DFT results

HSE06 run on tetragonal Al1 I4 Na1 in I-4, No. 82 finished: calculated smallest valence-to-conduction band gap at the same k-point = 4.982 eV, reciprocal of the direction-averaged inverse hole effective mass = 2.129 mₑ
r2SCAN run on rhombohedral Al1 Cu1 Ni2 in R-3m, No. 166, Si on the Al site (SiAl), 25% Si doping (remark: doubtful: the average over energy may be far from the value at the Fermi level itself, and can even change the other way) finished: DOS spin polarization near EF = -41.72 %
r2SCAN run on Pb6SSe2Te3 in P3m1, Br substituting for Se (site 2 of 2), 1 in 8 (remark: doubtful) finished: substitution energy E_sub = -0.06 eV
r2SCAN+D3(BJ) run on triclinic Br1 Ni1 Te1 in P-1, No. 2 (remark: doubtful: a missing or small moment may come from starting with too little spin, or none) finished: D(E) averaged from about 0.4 eV below to about 0.4 eV above EF = 0.795 states/eV per atom
MACE-MPA-0 (machine-learned potential) run on CuAl5 in Pmmm finished: incompressibility = 85 GPa
PBEsol run on rhombohedral Cd1 In4 P4 S1 in R3m, No. 160 finished: calculated largest gap near EF = 0.460 eV, calculated E_LUMO − E_HOMO = 0.460 eV
r2SCAN run on InGa2As2Sb in Imm2, (100) surface, 8.4 Å film finished: calculated smallest valence-to-conduction band gap at the same k-point = 1.271 eV
rMS-RPBEl run on monoclinic P1 S1 Zr1 in C2/m, No. 12, Te on the S site (TeS), 1 of 10 replaced (remark: doubtful: it includes the strain energy of another functional's geometry) finished: substitution energy E_sub = 1.65 eV
HLE17 run on CdHgTe2 in P3m1, (11-20) surface, 11.5 Å film finished: valence band maximum below the vacuum level = 6.46 eV
TASK run on rhombohedral Al1 In1 Se3 in R3m, No. 160, 2D form, 1 ML (remark: doubtful) finished: conduction band minimum below the vacuum level = 4.46 eV
mBEEF run on ScIn2N3 in P-3m1, Ti substituting for Sc, 1 in 4 finished: net spin magnetisation per cell = 0.958 μ_B, maximum local spin moment = 0.795 μ_B
PET-OMAD-S (machine-learned potential) run on tetragonal Ag1 In4 in I4/m, No. 87 finished: shear modulus (VRH average) = 5.06 GPa, Young's modulus (Voigt–Reuss–Hill average) = 14.70 GPa, C11 = 68.35 GPa, C12 = 45.37 GPa, C13 = 44.56 GPa, C33 = 53.42 GPa
HSE06 run on orthorhombic La1 Mn2 N1 Si1 in Cmcm, No. 63, (100) surface, 5.7 Å slab (remark: not the ground state) finished: calculated bandgap energy = 0.00 eV
HISS run on RbSbF3Br in P-1, (010) surface, 20.4 Å film finished: calculated smallest valence-to-conduction band gap at the same k-point = 5.315 eV
PBEsol+DMFT run on wurtzite CdSe in P63mc, Mn substituting for Cd, 1 in 18 finished: largest local d moment surviving at long times in the paramagnet = 4.818 μ_B, largest unscreened (instantaneous) d-shell local moment = 4.837 μ_B
r2SCAN run on tetragonal Ag2 Al1 in P4/nmm, No. 129, (110) surface, 8.1 Å slab finished: mean NN distance = 2.806 Å, film thickness measured between the outermost atomic centers = 6.136 Å, closest atom–atom distance = 2.781 Å